Simulation summary

Ag4 As4 K5 Na2 Sr1 (space group P1), middle one of the dopant pairs by r2SCAN => minimum distance between the two strontium atoms 4.748 angstrom
Hf14 Si9 Sr1 (space group P1), pair in the far arrangement by r2SCAN => minimum distance between the two strontium atoms 4.913 angstrom